Calculated properties

Task: estimate the vdW-DF3-opt2 result for the (110) surface of Zr2TiNi (P4mm) (d_slab = 8.7 Å).
Answer: density of states within about 0.2 eV of the Fermi level 1.200 states/eV per atom